{"formula": "rutile stannic oxide", "case": "(001) biaxial strain, ε = +0.5%", "xc": "DFT-LDA", "lowest optical phonon frequency at Γ (imaginary shown as negative) [1/cm]": 63.59}
{"formula": "beta-Sn", "sg": "I41/amd", "case": "-1.6% uniaxial strain along [110]", "xc": "GFN1-xTB (tight binding)", "lowest optical phonon frequency at Γ (imaginary shown as negative) [1/cm]": -54.65}
{"formula": "Ti5MoAl10", "sg": "P4mm", "xc": "PET-OMat-S (machine-learned potential)", "lowest optical phonon frequency at Γ (imaginary shown as negative) [1/cm]": 88.22}
{"formula": "SnSiO4", "sg": "Cmmm, orthorhombic", "xc": "MACE-MPA-0+D3(BJ) (machine-learned potential)", "lowest optical phonon frequency at Γ (imaginary shown as negative) [1/cm]": 135.3}
{"formula": "aluminum monoxycarbide (Al2CO)", "sg": "P-6m2, hexagonal", "xc": "r2SCAN meta-GGA", "lowest optical phonon frequency at Γ (imaginary shown as negative) [1/cm]": 325.1}
{"formula": "auricupride (Cu3Au)", "case": "+3% uniaxial deformation along [001], cell otherwise fixed", "xc": "CHGNet 0.3.0 (machine-learned potential)", "lowest optical phonon frequency at Γ (imaginary shown as negative) [1/cm]": 74.26}
{"formula": "magnesium silicon arsenide (MgSiAs2)", "sg": "Pna21, orthorhombic", "case": "lattice fixed to that of MgSiP2", "xc": "DFT (PBEsol)", "lowest optical phonon frequency at Γ (imaginary shown as negative) [1/cm]": 31.01, "mean electronic dielectric constant ε∞": 10.08, "long-wavelength refractive index n∞ averaged over polarisation directions": 3.174}
{"formula": "Ga2SeS", "sg": "P-6m2, hexagonal", "xc": "PBE+D3(BJ)", "lowest optical phonon frequency at Γ (imaginary shown as negative) [1/cm]": 20.44}
{"formula": "zinc blende gallium(III) phosphide", "case": "under +1.5% shear between [110] and [001]", "xc": "PBE+D3(BJ)", "lowest optical phonon frequency at Γ (imaginary shown as negative) [1/cm]": 356.8}
{"formula": "TiYS3", "sg": "Pm-3m, cubic", "xc": "PET-OMat-S (machine-learned potential)", "lowest optical phonon frequency at Γ (imaginary shown as negative) [1/cm]": -136.6}
{"formula": "zirconium germanate (ZrGeO4)", "sg": "P21, monoclinic", "xc": "DFT (PBE)", "lowest optical phonon frequency at Γ (imaginary shown as negative) [1/cm]": 102.0, "mean electronic dielectric constant ε∞": 5.214, "long-wavelength refractive index n∞ averaged over polarisation directions": 2.284}
{"formula": "GeSi5", "sg": "P3m1, trigonal", "xc": "GFN1-xTB (tight binding)", "lowest optical phonon frequency at Γ (imaginary shown as negative) [1/cm]": 72.41}
{"formula": "sodium lanthanum titanate (NaLaTi2O6)", "sg": "I-42m, tetragonal", "xc": "SevenNet-l3i5+D3(BJ) (machine-learned potential)", "lowest optical phonon frequency at Γ (imaginary shown as negative) [1/cm]": -75.54}
{"formula": "scandium aluminate (ScAlO3)", "sg": "R3m, rhombohedral", "xc": "vdW-DF2", "lowest optical phonon frequency at Γ (imaginary shown as negative) [1/cm]": 193.7}
{"formula": "MnCu3", "sg": "Cmmm", "xc": "SevenNet-0 (machine-learned potential)", "remark": "not the ground state", "lowest optical phonon frequency at Γ (imaginary shown as negative) [1/cm]": 67.48}
{"formula": "anatase (titania)", "case": "uniaxially strained by +2% along [110]", "xc": "PET-OMat-S+D3(BJ) (machine-learned potential)", "lowest optical phonon frequency at Γ (imaginary shown as negative) [1/cm]": 96.80}